{"formula": "amorphous TeO2", "case": "reaction Te-O + H2O → Te-OH + H-O of one molecule with one Te-O bond, at one 1.88 Å bond picked for a low product, with the attacked Te bonded to 3 O, and the leaving O to 2 Te at an angle of 129° to the bond", "xc": "r2SCAN+rVV10", "remark": "this method missed its lab check on reaction energies; a learned potential made the glass; the molecule splits at another bond first; the attacked bond doesn't fully break", "Δ_rG at 25 °C and gas partial pressures of 1 bar each [eV]": -0.13, "Δ_rG at 400 °C and gas partial pressures of 1 bar each [eV]": 0.50, "Δ_rG at 900 °C and gas partial pressures of 1 bar each [eV]": 1.30}
{"formula": "amorphous Si28B24N54C8H10 cell representing SiBCN with 8 at.% H", "case": "reaction B-N + HBr → B-Br + H-N of one molecule with one B-N bond, at one 1.46 Å bond picked for a low transition state, with the attacked B bonded to 2 N and 1 C, and the leaving N to 1 B and 2 Si at angles of 109° and 114° to the bond", "xc": "r2SCAN+rVV10", "remark": "this method missed its lab check on reaction energies; the glass is a bond-switching model; this glass's gap and easiest reactions may be those of defects; the molecule falls apart with no barrier; the attacked bond doesn't fully break", "Δ_rG at 25 °C and gas partial pressures of 1 bar each [eV]": -0.60, "Δ_rG at 400 °C and gas partial pressures of 1 bar each [eV]": -0.01, "Δ_rG at 900 °C and gas partial pressures of 1 bar each [eV]": 0.75}
{"formula": "a-LaAlO3", "case": "reaction Al-O + NH3 → Al-NH2 + H-O of one molecule with one Al-O bond, at one 1.81 Å bond picked as typical, with the attacked Al bonded to 4 O, and the leaving O to 2 Al and 2 La at angles of 94°, 97° and 158° to the bond", "xc": "r2SCAN+rVV10", "remark": "this method missed its lab check on reaction energies; a learned potential made the glass; other bonds change too; the search is unsure in glasses with a metal; the attacked bond doesn't fully break; the search may have missed a lower form", "Δ_rG at 25 °C and gas partial pressures of 1 bar each [eV]": 2.58, "Δ_rG at 400 °C and gas partial pressures of 1 bar each [eV]": 3.24, "Δ_rG at 900 °C and gas partial pressures of 1 bar each [eV]": 4.07}
{"formula": "a-HfSiO4", "case": "reaction Si-O + CH3OH → Si-OCH3 + H-O of one molecule with one Si-O bond, at one 1.66 Å bond picked as typical, with the attacked Si bonded to 4 O, and the leaving O to 1 Si and 2 Hf at angles of 100° and 101° to the bond", "xc": "r2SCAN+rVV10", "remark": "this method missed its lab check on reaction energies; a learned potential made the glass; other bonds change too; the search is unsure in glasses with a metal", "Δ_rG at 25 °C and gas partial pressures of 1 bar each [eV]": 1.37, "Δ_rG at 400 °C and gas partial pressures of 1 bar each [eV]": 2.08, "Δ_rG at 900 °C and gas partial pressures of 1 bar each [eV]": 2.97}
{"formula": "a-Zn2SiO4", "case": "reaction Si-O + HCl → Si-Cl + H-O of one molecule with one Si-O bond, at one 1.61 Å bond picked as typical, with the attacked Si bonded to 4 O, and the leaving O to 1 Si and 2 Zn at angles of 108° and 143° to the bond", "xc": "r2SCAN+rVV10", "remark": "this method missed its lab check on reaction energies; a learned potential made the glass; other bonds change too; the search is unsure in glasses with a metal; the molecule falls apart with no barrier; the attacked bond doesn't fully break; includes a lasting rearrangement of the glass", "Δ_rG at 25 °C and gas partial pressures of 1 bar each [eV]": 1.49, "Δ_rG at 400 °C and gas partial pressures of 1 bar each [eV]": 2.08, "Δ_rG at 900 °C and gas partial pressures of 1 bar each [eV]": 2.83}
{"formula": "borosilicate glass with four B to 15 Si (modelled as Si30B8O72)", "case": "reaction Si-O + HCl → Si-Cl + H-O of one molecule with one Si-O bond, at one 1.63 Å bond picked for a low product, with the attacked Si bonded to 4 O, and the leaving O to 1 B and 1 Si at an angle of 137° to the bond", "xc": "r2SCAN+rVV10", "remark": "this method missed its lab check on reaction energies; the glass is a bond-switching model", "Δ_rG at 25 °C and gas partial pressures of 1 bar each [eV]": 0.23, "Δ_rG at 400 °C and gas partial pressures of 1 bar each [eV]": 0.82, "Δ_rG at 900 °C and gas partial pressures of 1 bar each [eV]": 1.58}
{"formula": "borophosphosilicate glass (BPSG) with 3 B and 2 P atoms per 14 Si atoms (Si28B6P4O75 cell)", "case": "reaction P-O + HCl → P-Cl + H-O of one molecule with one P-O bond, at one 1.57 Å bond picked as typical, with the attacked P bonded to 4 O, and the leaving O to 1 P and 1 Si at an angle of 123° to the bond", "xc": "r2SCAN+rVV10", "remark": "this method missed its lab check on reaction energies; the glass is a bond-switching model", "Δ_rG at 25 °C and gas partial pressures of 1 bar each [eV]": 1.23, "Δ_rG at 400 °C and gas partial pressures of 1 bar each [eV]": 1.79, "Δ_rG at 900 °C and gas partial pressures of 1 bar each [eV]": 2.51}
{"formula": "amorphous GeS2", "case": "reaction Ge-S + H2S → Ge-SH + H-S of one molecule with one Ge-S bond, at one 2.26 Å bond picked as typical, with the attacked Ge bonded to 4 S, and the leaving S to 2 Ge at an angle of 82° to the bond", "xc": "r2SCAN+rVV10", "remark": "this method missed its lab check on reaction energies; a learned potential made the glass", "Δ_rG at 25 °C and gas partial pressures of 1 bar each [eV]": 0.73, "Δ_rG at 400 °C and gas partial pressures of 1 bar each [eV]": 1.34, "Δ_rG at 900 °C and gas partial pressures of 1 bar each [eV]": 2.10}
{"formula": "fluorosilicate glass (SiOF) with 7 atomic percent fluorine (model composition Si36F8O68)", "case": "reaction Si-O + H2S → Si-SH + H-O of one molecule with one Si-O bond, at one 1.62 Å bond picked as typical, with the attacked Si bonded to 4 O, and the leaving O to 2 Si at an angle of 142° to the bond", "xc": "r2SCAN+rVV10", "remark": "this method missed its lab check on reaction energies; the glass is a bond-switching model", "Δ_rG at 25 °C and gas partial pressures of 1 bar each [eV]": 2.00, "Δ_rG at 400 °C and gas partial pressures of 1 bar each [eV]": 2.62, "Δ_rG at 900 °C and gas partial pressures of 1 bar each [eV]": 3.38}
{"formula": "amorphous Si40O40N18C10H14 cell representing SiOCN with 11 at.% H", "case": "reaction Si-C + HCl → Si-Cl + H-C of one molecule with one Si-C bond, at one 1.88 Å bond picked as typical, with the attacked Si bonded to 2 O, 1 N and 1 C, and the leaving C to 4 Si at angles of 105°, 111° and 122° to the bond", "xc": "r2SCAN+rVV10", "remark": "this method missed its lab check on reaction energies; the glass is a bond-switching model", "Δ_rG at 25 °C and gas partial pressures of 1 bar each [eV]": 1.13, "Δ_rG at 400 °C and gas partial pressures of 1 bar each [eV]": 1.75, "Δ_rG at 900 °C and gas partial pressures of 1 bar each [eV]": 2.56}
{"formula": "a-GeSe2", "case": "reaction Se-Se + HCl → Se-Cl + H-Se of one molecule with one Se-Se bond, at one 2.44 Å bond picked as typical, with the attacked Se bonded to 1 Ge and 1 Se, and the leaving Se to 1 Ge and 1 Se at an angle of 93° to the bond", "xc": "r2SCAN+rVV10", "remark": "this method missed its lab check on reaction energies; a learned potential made the glass", "Δ_rG at 25 °C and gas partial pressures of 1 bar each [eV]": 1.12, "Δ_rG at 400 °C and gas partial pressures of 1 bar each [eV]": 1.67, "Δ_rG at 900 °C and gas partial pressures of 1 bar each [eV]": 2.37}
{"formula": "a-GeSe", "case": "reaction Ge-Ge + CH3OH → Ge-OCH3 + H-Ge of one molecule with one Ge-Ge bond, at one 2.55 Å bond picked for a low transition state, with the attacked Ge bonded to 1 Se and 3 Ge, and the leaving Ge to 3 Se and 1 Ge at angles of 110°, 110° and 127° to the bond", "xc": "r2SCAN+rVV10", "remark": "this method missed its lab check on reaction energies; a learned potential made the glass; other bonds change too", "Δ_rG at 25 °C and gas partial pressures of 1 bar each [eV]": 1.38, "Δ_rG at 400 °C and gas partial pressures of 1 bar each [eV]": 2.09, "Δ_rG at 900 °C and gas partial pressures of 1 bar each [eV]": 2.98}
{"formula": "a-MgSiO3", "case": "reaction Mg-O + H2 → Mg-H + H-O of one molecule with one Mg-O bond, at one 2.21 Å bond picked as typical, with the attacked Mg bonded to 5 O, and the leaving O to 2 Si and 1 Mg at angles of 90° and 120° to the bond", "xc": "r2SCAN+rVV10", "remark": "this method missed its lab check on reaction energies; a learned potential made the glass; other bonds change too; the search is unsure in glasses with a metal", "Δ_rG at 25 °C and gas partial pressures of 1 bar each [eV]": 2.04, "Δ_rG at 400 °C and gas partial pressures of 1 bar each [eV]": 2.53, "Δ_rG at 900 °C and gas partial pressures of 1 bar each [eV]": 3.18}
{"formula": "a-GeO2", "case": "reaction Ge-O + CH3OH → Ge-OCH3 + H-O of one molecule with one Ge-O bond, at one 1.75 Å bond picked for a low transition state, with the attacked Ge bonded to 4 O, and the leaving O to 2 Ge at an angle of 113° to the bond", "xc": "r2SCAN+rVV10", "remark": "this method missed its lab check on reaction energies; a learned potential made the glass; the attacked bond doesn't fully break", "Δ_rG at 25 °C and gas partial pressures of 1 bar each [eV]": -0.14, "Δ_rG at 400 °C and gas partial pressures of 1 bar each [eV]": 0.47, "Δ_rG at 900 °C and gas partial pressures of 1 bar each [eV]": 1.23}
{"formula": "SiO2 (amorphous, low density)", "case": "reaction Si-O + NH3 → Si-NH2 + H-O of one molecule with one Si-O bond, at one 1.63 Å bond picked as typical, with the attacked Si bonded to 4 O, and the leaving O to 2 Si at an angle of 127° to the bond", "xc": "r2SCAN+rVV10", "remark": "this method missed its lab check on reaction energies; the glass is a bond-switching model", "Δ_rG at 25 °C and gas partial pressures of 1 bar each [eV]": 1.31, "Δ_rG at 400 °C and gas partial pressures of 1 bar each [eV]": 1.92, "Δ_rG at 900 °C and gas partial pressures of 1 bar each [eV]": 2.69}
{"formula": "low-k organosilicate glass (SiCOH) with a 1:1 CH3:Si ratio (Si22C22O33H66 supercell)", "case": "reaction Si-CH3 + H2S → Si-SH + CH4 of one molecule with one Si-CH3 bond, at one 1.85 Å bond picked as typical, with the attacked Si bonded to 3 O and 1 C, and the leaving C to 3 H and 1 Si at angles of 110°, 111° and 112° to the bond", "xc": "r2SCAN+rVV10", "remark": "this method missed its lab check on reaction energies; the glass is a bond-switching model", "Gibbs free energy of reaction at 25 °C with the byproduct released to the gas phase and each gas at 1 bar [eV]": -0.61, "Gibbs free energy of reaction at 400 °C with the byproduct released to the gas phase and each gas at 1 bar [eV]": -0.56, "Gibbs free energy of reaction at 900 °C with the byproduct released to the gas phase and each gas at 1 bar [eV]": -0.49}